Calculated properties

Formula; Method; Remark; ΔE_rxn (species adsorbed separately) [eV]
the reaction CH2C(C)O* → CH2CO* + C* on Ru(10-15); r²SCAN+rVV10//rev-vdW-DF2; not checked against measurements; 0.49